Computed values

At the PBEsol level, the band of the antisymmetric deformation of CH3 bonded to Si (2 modes per cell) at the reacting site before the step F* + SiMe3* → SiMe3F (earlier: SiMe3F dissociates at its bond to F) on clean (110) surface of molybdenum (1.1 nm² surface cell) (remark: such values missed their lab check in r2SCAN+rVV10) shows an intensity-weighted band centre (harmonic) of 1370 cm⁻¹.
At the r²SCAN level, aluminum incorporated on the zinc sublattice paired with interstitial hydrogen (Al_Zn–H_i) in ZnTe (space group F-43m, no. 216) (charge 0, C3v symmetry, local vibrational mode: the highest of 3, mainly a stretch of Al-H) shows a wave number within the harmonic approximation of 1791 cm⁻¹, a harmonic frequency calculated in the 64-atom host supercell with one k-point of 1773 cm⁻¹ and a harmonic frequency with the defect's H replaced by D of 1286 cm⁻¹.
At the RPBE at r2SCAN's lattice level, Ge on La's site next to interstitial H in hexagonal La2O3 (space group P-3m1) (charge +2, C1 symmetry, local vibrational mode: the highest of 3 found about its light atoms, mainly a stretch of O-H) (remark: rough, as the stretch pulls hard on its neighbours) shows a wave number within the harmonic approximation of 3376 cm⁻¹.
At the rev-vdW-DF2 level, the band of the antisymmetric C-H stretch of CH2 bonded to C and N (one mode per cell) at the reacting site after the step O-H* + (O)2Hf(NEtMe)2* → (O)3Hf(NEtMe)* + HNEtMe (earlier: Hf(NEtMe)4 binds at O-H and loses NEtMe as HNEtMe, then the grafted group loses NEtMe as HNEtMe to another O-H) on amorphous SiO2 with 4.1 OH per nm² (1.5 nm² cell) (remark: such values missed their lab check in r2SCAN+rVV10; one small patch, and a learned potential made the glass; the product may have lower forms) shows a wave number (harmonic) of 2947 cm⁻¹.